Simulation summary

Task: estimate the PET-OMAD-S (machine-learned potential) result for the (010) surface of Y2Al3SnSi (space group Cm) (10.3 Å film).
Answer: specific surface energy 1.12 J m⁻²

Q: What does PBE give for the Si_Al defect in ordered CuGa0.5Al0.5S2 (space group #82) (site fraction 1/4)?
A: The lattice parameter a is 5.362 Å, the lattice parameter c is 10.63 Å, the average nearest-neighbor distance at the 4-coordinate dopant site is 2.306 Å and the ΔV_atom/V_atom is 0.608 %.

Q: What does r2SCAN give for the In_Cd defect (site 2 of 2) in ordered Mg0.5Cd0.5Se0.25Te0.75 (space group #8) (doped with 12.5% indium)?
A: The calculated width of the largest electronic gap close to E_F is 1.135 eV and the calculated gap between the highest occupied and lowest unoccupied levels is 0.000 eV.

Q: What does MEAM (force field) give for the (100) surface of CoPd (space group C2/m) (8.7 Å film)?
A: The specific surface energy is 1.83 J m⁻².